DFT results

According to PBEsol, Sc3Pd2Au (P4/mmm) has a formation energy of -0.87 eV atom⁻¹.
According to r2SCAN, orthorhombic ordered GdNiSi2.5Ge0.5 (#38) has a formation energy of -0.59 eV atom⁻¹.